DFT results

* bare monoclinic HfO2(001), C atom (in C5HF6O2; bonded to H and 2 C) of reacted hexafluoroacetylacetone (enol) (split into C5HF6O2 (on Hf and O) and H (on O)), coverage 0.95 per nm²: r²SCAN+rVV10 (remark: the surface is metastable, as it has a lower form; other products may be lower) length of the C–H bond 1.08 Å, minimum C–C bond length 1.34 Å, maximum C–C bond length 1.51 Å, Δz above the uppermost heavy atom of the adsorbate-free surface 2.1 Å
* bare (0001)-oriented β-Si<sub>3</sub>N<sub>4</sub> surface, C atom (in C6H14NSi; bonded to 2 H and C, and to Si of the surface; C-C 1.58 Å, C-surface Si 1.88 Å) of reacted SiH3(NiPr2) (split into C6H14NSi (on N and Si), H (on Si) and 2 × H (on N)), surface coverage 0.67 nm⁻²: r²SCAN+rVV10 (remark: the surface is metastable, as it has a lower form; other products may be lower) length of the C–H bond 1.10 Å, Δz above the uppermost heavy atom of the adsorbate-free surface 1.5 Å
* α-Al<sub>2</sub>O<sub>3</sub> (0001) (hydroxylated, bridging OH: 15.3 nm⁻²), C atom (bonded to 3 H and O; one of 4 alike) of intact adsorbed Zr(OMe)4, surface coverage 0.73 nm⁻²: r²SCAN+rVV10 length of the C–H bond 1.10 Å, length of the C–O bond 1.40 Å, Δz above the uppermost heavy atom of the adsorbate-free surface 3.3 Å
* trimethylsilylated α-cristobalite SiO<sub>2</sub>(101) (2.4 OSiMe3/nm², 2.4 OH/nm²), C atom (in a molecule with no bond to the surface; bonded to 3 H and C; 2.2 Å above the adsorbate-free surface's top heavy atom) of intact adsorbed Hf(MeCp)2Me(OMe), surface coverage 0.61 nm⁻²: r²SCAN+rVV10 (remark: one of several forms of this termination) length of the C–H bond 1.09 Å, internuclear distance of the carbon-carbon bond 1.49 Å